First-principles data

transition-state theory on HSE06-D3(BJ)//r2SCAN+rVV10 predicts that the reaction H* + H* → H2(g) (recombinative desorption) at two bonded surface atoms (Ga-H and As-H) on otherwise clean GaAs(110), strained by +3.0% in its plane (1.44 nm² cell) (remark: r2SCAN+rVV10 missed its lab check on barriers; a higher saddle may lie on the way) has a log10 of the rate constant of crossing the barrier in s⁻¹ (400 °C) of 2.6, a log10 of the rate constant of crossing the barrier in s⁻¹ (550 °C) of 4.5 and a log10 of the rate constant of crossing the barrier in s⁻¹ (700 °C) of 5.8. transition-state theory on rev-vdW-DF2//r2SCAN+rVV10 gives the reaction O-Zr(C5H5)(NMe2)2* → O-ZrH(C5H5)(NMe2)* + MeN=CH2 (β-hydride elimination; following O-H* + ZrCp(NMe2)3 → O-Zr(C5H5)(NMe2)2* + HNMe2; the grafted Zr is bonded to two O of the surface) on hydroxylated monoclinic ZrO2(-111), with 4.5 bridging OH per nm² (1.33 nm² cell) (remark: not checked against measurements; a lower path may exist; the saddle may be that of another motion) a log10 of the rate constant of crossing the barrier in s⁻¹ (100 °C) of -13.5, a log10 of the rate constant of crossing the barrier in s⁻¹ (200 °C) of -7.8, a log10 of the rate constant of crossing the barrier in s⁻¹ (300 °C) of -4.0 and a log10 of the rate constant of crossing the barrier in s⁻¹ (400 °C) of -1.4. transition-state theory on r2SCAN+rVV10 gives the reaction O-H* + Si2Cl6 → O-Si(SiCl3)Cl2* + HCl (first ligand exchange; SiCl3 = trichlorosilyl) on OH-covered a-Al$_{2}$O$_{3}$ with 7.2 OH nm⁻² (surface supercell of 1.11 nm²) (remark: this method missed its lab check on barriers; a higher saddle may lie on the way; one patch of a glass that a learned potential made; other bonds change too) a log10 of the rate constant of crossing the barrier in s⁻¹ (from the adsorbed state, 100 °C) of 11.2, a log10 of the rate constant of crossing the barrier in s⁻¹ (from the adsorbed state, 200 °C) of 11.5, a log10 of the rate constant of crossing the barrier in s⁻¹ (from the adsorbed state, 300 °C) of 11.7 and a log10 of the rate constant of crossing the barrier in s⁻¹ (from the adsorbed state, 400 °C) of 11.9. transition-state theory on rev-vdW-DF2//r2SCAN+rVV10 predicts that the reaction AsHC(CH3)3* → AsH2* + CH2C(CH3)2(g) (β-hydride elimination; the group's β H atom goes to the As atom that bore the alkyl) at the two atoms of one dimer (Si-AsHC(CH3)3 and Si-H) on Si(001)-(2×1):H surface, apart from the reacting sites (surface supercell of 2.36 nm²) (remark: not checked against measurements; a lower path may exist; a spin crossing wasn't calculated; a structure isn't fully relaxed; its electronic state is in doubt; the saddle may be that of another motion) has a log10 of the rate constant of crossing the barrier in s⁻¹ (400 °C) of 2.3, a log10 of the rate constant of crossing the barrier in s⁻¹ (600 °C) of 6.0, a log10 of the rate constant of crossing the barrier in s⁻¹ (800 °C) of 8.3 and a log10 of the rate constant of crossing the barrier in s⁻¹ (1000 °C) of 9.9. transition-state theory on RPBE//r2SCAN+rVV10 predicts that the etch step (*O)2SiF2 + HF(g) + HF(g) → (*O)SiF3 + *OH + HF(g) (HF breaking the Si-O back bond, with a second HF as the proton's relay; once the site has reacted with 1 HF) on α-cristobalite SiO$_{2}$ (101) slab, NH$_{2}$ coverage 4.9 nm⁻² (in-plane cell area of 1.63 nm²) (remark: r2SCAN+rVV10 missed its lab check on barriers; a higher saddle may lie on the way; the surface is metastable, as it has a lower form) has a log10 of the rate constant of crossing the barrier in s⁻¹ (from the adsorbed state, 25 °C) of -14.9, a log10 of the rate constant of crossing the barrier in s⁻¹ (from the adsorbed state, 250 °C) of -3.3 and a log10 of the rate constant of crossing the barrier in s⁻¹ (from the adsorbed state, 600 °C) of 2.8. transition-state theory on rev-vdW-DF2//r2SCAN+rVV10 gives the ligand transfer F* + AlCl(CH3)2 → CH3* + AlFCl(CH3), which hands CH3 to a top Al atom (originally bonded to 5 F) on α-AlF3(11-20) (1.39 nm² cell) (remark: r2SCAN+rVV10 missed its lab check on barriers; a higher saddle may lie on the way; a lower path may exist; the products lie above the transition state) a log10 of the rate constant of crossing the barrier in s⁻¹ (from the adsorbed state, 150 °C) of 8.0, a log10 of the rate constant of crossing the barrier in s⁻¹ (from the adsorbed state, 250 °C) of 9.0 and a log10 of the rate constant of crossing the barrier in s⁻¹ (from the adsorbed state, 350 °C) of 9.6. transition-state theory on rev-vdW-DF2//r2SCAN+rVV10 gives the etch step *Y + *OH + HF(g) + H2O(g) → *Y-F + H2O(g) + H2O(g) (HF turning OH into H2O, with H2O as the proton's relay) on hydroxylated bixbyite Y2O3(111), with 3.1 bridging OH per nm² (cell area 1.94 nm²) (remark: not checked against measurements; a lower path may exist; the products lie above the transition state) a log10 of the rate constant of crossing the barrier in s⁻¹ (from the adsorbed state, 25 °C) of 5.6, a log10 of the rate constant of crossing the barrier in s⁻¹ (from the adsorbed state, 250 °C) of 8.6 and a log10 of the rate constant of crossing the barrier in s⁻¹ (from the adsorbed state, 600 °C) of 10.2. transition-state theory on HSE06-D3(BJ)//r2SCAN+rVV10 gives the etch step (*N)2SiF2 + HF(g) + HF(g) → (*N)SiF3 + *NH + HF(g) (HF breaking the Si-N back bond, with a second HF as the proton's relay; once the site has reacted with 1 HF) on β-Si3N4(10-10) with 4.5 NH2 and 4.5 NH per nm² (1.32 nm² cell) (remark: r2SCAN+rVV10 missed its lab check on barriers; a higher saddle may lie on the way; a proton is already shared or passed in the adsorbed state) a log10 of the rate constant of crossing the barrier in s⁻¹ (from the adsorbed state, 25 °C) of -24.2, a log10 of the rate constant of crossing the barrier in s⁻¹ (from the adsorbed state, 250 °C) of -8.3 and a log10 of the rate constant of crossing the barrier in s⁻¹ (from the adsorbed state, 600 °C) of 0.1. transition-state theory on RPBE//r2SCAN+rVV10 predicts that the etch step (*Ge)(*Si)GeF2 + HF(g) + H2O(g) → (*Si)GeF3 + *GeH + H2O(g) (HF breaking the Ge-Ge back bond, with H2O as the proton's relay; once the site has reacted with 1 HF) on Si0.5Ge0.5(100)-(2×1), with one H on each dimer atom (at the Ge that starts bonded to F at 1.75, F at 1.77, Si at 2.39 and Ge at 2.42 Å, whose 2.42 Å bond breaks, 1.22 nm² cell) (remark: r2SCAN+rVV10 missed its lab check on barriers; one random arrangement of the alloy) has a log10 of the rate constant of crossing the barrier in s⁻¹ (from the adsorbed state, 25 °C) of -18.6 and a log10 of the rate constant of crossing the barrier in s⁻¹ (from the adsorbed state, 250 °C) of -5.5. transition-state theory on r2SCAN+rVV10 predicts that the reaction GaMe3 → GaMe2* + Me* (dissociative adsorption) on bare (10$\bar{1}$0) surface of wurtzite ZnO (surface supercell of 1.34 nm²) (remark: this method missed its lab check on barriers; a lower path may exist) has a log10 of the rate constant of crossing the barrier in s⁻¹ (from the adsorbed state, 100 °C) of 6.0, a log10 of the rate constant of crossing the barrier in s⁻¹ (from the adsorbed state, 200 °C) of 7.4, a log10 of the rate constant of crossing the barrier in s⁻¹ (from the adsorbed state, 300 °C) of 8.3 and a log10 of the rate constant of crossing the barrier in s⁻¹ (from the adsorbed state, 400 °C) of 8.9. transition-state theory on RPBE//r2SCAN+rVV10 gives the reaction CH3* + H* → CH2* + H2(g) (elimination from an adsorbed fragment; the group's H leaves with the other site's H) at two bonded surface atoms (Si-CH3 and C-H) on (11$\bar{2}$0)-oriented 4H-SiC with an otherwise H-saturated surface (simulation cell of area 1.07 nm²) (remark: not checked against measurements) a log10 of the rate constant of crossing the barrier in s⁻¹ (1100 °C) of -0.8, a log10 of the rate constant of crossing the barrier in s⁻¹ (1350 °C) of 1.7 and a log10 of the rate constant of crossing the barrier in s⁻¹ (1600 °C) of 3.4. transition-state theory on ωB97M-V//r2SCAN+rVV10 predicts that the ligand transfer Cl* + Hhfac → hfac* + HCl, which hands hfac to a top Ga atom (originally bonded to 3 N and 2 Cl) on GaN(0001), with three Cl for every four top Ga atoms (1.05 nm² cell) (remark: r2SCAN+rVV10 missed its lab check on barriers; a higher saddle may lie on the way; a lower path may exist; the polar slab has an unscreened field) has a log10 of the rate constant of crossing the barrier in s⁻¹ (from the adsorbed state, 150 °C) of -0.2, a log10 of the rate constant of crossing the barrier in s⁻¹ (from the adsorbed state, 250 °C) of 2.2 and a log10 of the rate constant of crossing the barrier in s⁻¹ (from the adsorbed state, 350 °C) of 3.8. transition-state theory on RPBE//r2SCAN+rVV10 predicts that the reaction O-H* + ZrCl4 → O-ZrCl3* + HCl (first ligand exchange) on hydroxylated m-HfO$_{2}$($\bar{1}$11), OH_t = 2.3 nm⁻² and OH_br = 2.3 nm⁻² (t = terminal, br = bridging) (surface supercell of 1.31 nm²) (remark: r2SCAN+rVV10 missed its lab check on barriers; a lower path may exist; other bonds change too) has a log10 of the rate constant of crossing the barrier in s⁻¹ (from the adsorbed state, 100 °C) of 3.5, a log10 of the rate constant of crossing the barrier in s⁻¹ (from the adsorbed state, 200 °C) of 5.5, a log10 of the rate constant of crossing the barrier in s⁻¹ (from the adsorbed state, 300 °C) of 6.8 and a log10 of the rate constant of crossing the barrier in s⁻¹ (from the adsorbed state, 400 °C) of 7.7. transition-state theory on rev-vdW-DF2//r2SCAN+rVV10 predicts that the etch step *Sn + *OH + HF(g) + HF(g) → *Sn-F + HF(g) + H2O(g) (HF turning OH into H2O, with a second HF as the proton's relay) on hydroxylated rutile SnO2(110), with 4.7 terminal OH and 4.7 bridging OH per nm² (in-plane cell area of 1.29 nm²) (remark: not checked against measurements; sensitive to the slab's thickness; the products lie above the transition state) has a log10 of the rate constant of crossing the barrier in s⁻¹ (from the adsorbed state, 25 °C) of -1.5, a log10 of the rate constant of crossing the barrier in s⁻¹ (from the adsorbed state, 250 °C) of 4.2 and a log10 of the rate constant of crossing the barrier in s⁻¹ (from the adsorbed state, 600 °C) of 7.1. transition-state theory on rev-vdW-DF2//r2SCAN+rVV10 gives the reaction NH3 → NH2* + H* (dissociative adsorption) on rutile-TiO$_{2}$(110), adsorbate-free (surface supercell of 1.15 nm²) (remark: r2SCAN+rVV10 missed its lab check on barriers; sensitive to the slab's thickness) a log10 of the rate constant of crossing the barrier in s⁻¹ (from the adsorbed state, 100 °C) of 3.5, a log10 of the rate constant of crossing the barrier in s⁻¹ (from the adsorbed state, 200 °C) of 5.3, a log10 of the rate constant of crossing the barrier in s⁻¹ (from the adsorbed state, 300 °C) of 6.5 and a log10 of the rate constant of crossing the barrier in s⁻¹ (from the adsorbed state, 400 °C) of 7.3. transition-state theory on HSE06-D3(BJ)//r2SCAN+rVV10 predicts that the reaction PH2C(CH3)3(g) → PH2* + C(CH3)3* (dissociative adsorption; PH2 goes to the Ge rest atom and C(CH3)3 to the Ge adatom) at an adatom and the nearest rest atom (bare Ge and bare Ge) on clean adatom-covered Ge(111)-(2×2) surface (surface supercell of 1.66 nm²) (remark: r2SCAN+rVV10 missed its lab check on barriers) has a log10 of the rate constant of crossing the barrier in s⁻¹ (from the adsorbed state, 300 °C) of -2.1, a log10 of the rate constant of crossing the barrier in s⁻¹ (from the adsorbed state, 400 °C) of 0.1 and a log10 of the rate constant of crossing the barrier in s⁻¹ (from the adsorbed state, 500 °C) of 1.7. transition-state theory on ωB97M-V//r2SCAN+rVV10 predicts that the ligand transfer Cl* + Hdmae → dmae* + HCl (dmae = 2-dimethylaminoethoxide), which hands dmae to a top Ni atom (originally bonded to 5 Cl) on NiCl2(10-14) (1.44 nm² cell) (remark: r2SCAN+rVV10 missed its lab check on barriers; a higher saddle may lie on the way; a lower path may exist; the barrier may be largely the molecule's release from another site) has a log10 of the rate constant of crossing the barrier in s⁻¹ (from the adsorbed state, 150 °C) of -7.7, a log10 of the rate constant of crossing the barrier in s⁻¹ (from the adsorbed state, 250 °C) of -3.8 and a log10 of the rate constant of crossing the barrier in s⁻¹ (from the adsorbed state, 350 °C) of -1.1. transition-state theory on ωB97M-V//r2SCAN+rVV10 predicts that the ligand transfer F* + AlCl3 → Cl* + AlFCl2, which hands Cl to a top Hf atom (originally bonded to 6 F) on HfF$_{4}$(100) (cell area 1.52 nm²) (remark: r2SCAN+rVV10 missed its lab check on barriers; the products lie above the transition state) has a log10 of the rate constant of crossing the barrier in s⁻¹ (from the adsorbed state, 150 °C) of 8.0, a log10 of the rate constant of crossing the barrier in s⁻¹ (from the adsorbed state, 250 °C) of 8.7 and a log10 of the rate constant of crossing the barrier in s⁻¹ (from the adsorbed state, 350 °C) of 9.2. transition-state theory on HSE06-D3(BJ)//r2SCAN+rVV10 predicts that the reaction CH3* + H* → CH4(g) (recombinative desorption) at two top atoms that face each other across a trough (Al-CH3 and As-H) on otherwise clean AlAs(110) (1.36 nm² cell) (remark: r2SCAN+rVV10 missed its lab check on barriers) has a log10 of the rate constant of crossing the barrier in s⁻¹ (400 °C) of 4.0, a log10 of the rate constant of crossing the barrier in s⁻¹ (550 °C) of 5.4 and a log10 of the rate constant of crossing the barrier in s⁻¹ (700 °C) of 6.4. transition-state theory on rev-vdW-DF2//r2SCAN+rVV10 predicts that the ligand transfer F* + B(CH3)3 → CH3* + BF(CH3)2, which hands CH3 to a top Zn atom (originally bonded to 5 F) on ZnF$_{2}$(110) (cell area 1.65 nm²) (remark: r2SCAN+rVV10 missed its lab check on barriers; the products lie above the transition state) has a log10 of the rate constant of crossing the barrier in s⁻¹ (from the adsorbed state, 150 °C) of 1.9, a log10 of the rate constant of crossing the barrier in s⁻¹ (from the adsorbed state, 250 °C) of 3.9 and a log10 of the rate constant of crossing the barrier in s⁻¹ (from the adsorbed state, 350 °C) of 5.3. transition-state theory on HSE06-D3(BJ)//r2SCAN+rVV10 predicts that the reaction Bi (adatom) + P (top layer) → Bi (top layer) + P (adatom) (an adatom's exchange into the top layer) on InP(110) surface without adsorbates (surface supercell of 1.47 nm²) (remark: not checked against measurements) has a log10 of the rate constant of crossing the barrier in s⁻¹ (400 °C) of 4.0, a log10 of the rate constant of crossing the barrier in s⁻¹ (550 °C) of 5.7 and a log10 of the rate constant of crossing the barrier in s⁻¹ (700 °C) of 6.8. transition-state theory on HSE06-D3(BJ)//r2SCAN+rVV10 gives the reaction Ga(C2H5)3(g) → Ga(C2H5)2* + C2H5* (dissociative adsorption; Ga(C2H5)2 goes to the N atom and C2H5 to the In atom) at two bonded surface atoms (bare In and bare N) on InN(11$\bar{2}$0) surface without adsorbates (surface supercell of 1.40 nm²) (remark: r2SCAN+rVV10 missed its lab check on barriers) a log10 of the rate constant of crossing the barrier in s⁻¹ (from the adsorbed state, 400 °C) of 10.9, a log10 of the rate constant of crossing the barrier in s⁻¹ (from the adsorbed state, 550 °C) of 11.2 and a log10 of the rate constant of crossing the barrier in s⁻¹ (from the adsorbed state, 700 °C) of 11.5. transition-state theory on RPBE//r2SCAN+rVV10 predicts that the reaction O-H* + O-ZnEt* → (O)2Zn* + C2H6 (later ligand exchange; following O-H* + ZnEt2 → O-ZnEt* + C2H6; the grafted Zn is bonded to one O and two OH of the surface) on hydroxylated β-Ga$_{2}$O$_{3}$(010) surface (5.8 terminal OH nm⁻², 5.8 bridging OH nm⁻²) (surface supercell of 1.37 nm²) (remark: r2SCAN+rVV10 missed its lab check on barriers; a higher saddle may lie on the way) has a log10 of the rate constant of crossing the barrier in s⁻¹ (100 °C) of -6.5, a log10 of the rate constant of crossing the barrier in s⁻¹ (200 °C) of -2.5, a log10 of the rate constant of crossing the barrier in s⁻¹ (300 °C) of 0.0 and a log10 of the rate constant of crossing the barrier in s⁻¹ (400 °C) of 1.9. transition-state theory on r2SCAN+rVV10 predicts that the etch step *OH + *OH → *O + H2O(g) (H2O forming from OH and a neighbouring OH; once the site has reacted with 2 HF) on clean bixbyite In$_{2}$O$_{3}$(111) surface (in-plane cell area of 1.78 nm²) (remark: not checked against measurements; the initial surface may have a lower form; the products lie above the transition state) has a log10 of the rate constant of crossing the barrier in s⁻¹ (25 °C) of -11.4, a log10 of the rate constant of crossing the barrier in s⁻¹ (250 °C) of -0.9 and a log10 of the rate constant of crossing the barrier in s⁻¹ (600 °C) of 4.6. transition-state theory on rev-vdW-DF2//r2SCAN+rVV10 gives the reaction AlMe2* → AlMe* + Me* (further dissociation; following AlMe3 → AlMe2* + Me*; the grafted Al is bonded to one N of the surface) on bare TiN(100) (1.16 nm² cell) (remark: not checked against measurements; its electronic state is in doubt; the saddle may be that of another motion) a log10 of the rate constant of crossing the barrier in s⁻¹ (100 °C) of -3.9, a log10 of the rate constant of crossing the barrier in s⁻¹ (200 °C) of -0.4, a log10 of the rate constant of crossing the barrier in s⁻¹ (300 °C) of 1.9 and a log10 of the rate constant of crossing the barrier in s⁻¹ (400 °C) of 3.5. transition-state theory on rev-vdW-DF2//r2SCAN+rVV10 predicts that the etch step *InCl2 + Cl2(g) → *InCl2-Cl + Cl (on 1 P), where Cl is shared with In (Cl2 splitting its Cl-Cl bond; once the site has reacted with 2 Cl2) on pristine InP(110) surface (cell area 1.47 nm²) (remark: not checked against measurements; a barrierless path may exist; a higher saddle may lie on the way; a lower path may exist; the reference surface relaxed to a lower form; the saddle covers only a later part of the step) has a log10 of the rate constant of crossing the barrier in s⁻¹ (from the start of the path, 25 °C) of -1.3, a log10 of the rate constant of crossing the barrier in s⁻¹ (from the start of the path, 250 °C) of 4.6 and a log10 of the rate constant of crossing the barrier in s⁻¹ (from the start of the path, 600 °C) of 7.7.